DFT results

compound, system, functional, remark, local spin population from Voronoi analysis [electrons]
diamond cubic Si, "zinc-zinc pair (Zn_Si–Zn_Si), charge 0, spin 1, about D3d symmetry, nucleus: Si with 3 Si at 2.34 to 2.36 Å and 1 Zn at 2.38 Å, with the most spin, mean of 6 alike", DD-PBE0 on HSE06 geometries, the ground state is unsure; probably depends on the cell's size, 0.103